We ran DFT (r2SCAN) on MgHfPd2Ga2 [P-3m1] and found that its computed energy gap is 0.0 eV.